formula & symmetry & system & functional & result \\
\hline
monoclinic Ga2Al3AsSb4 & Cm & (010)-oriented surface, d_slab = 8.6 Å & LDA & electron affinity 4.28 eV \\
orthorhombic Hf3ZrCo2 & Pmc21 & point defect Rh_{Co} (next to 5 Hf and 2 Zr), 1 out of 8 & r²SCAN & substitution energy -1.18 eV \\
monoclinic PbTi3O7 & P21/m & - & r²SCAN & median of the energy distribution of optical transitions 6.314 eV \\
rhombohedral BaSrPbV2O8 & R3m & - & GGA-PBEsol & mean atomic volume 14.7 Å³/atom \\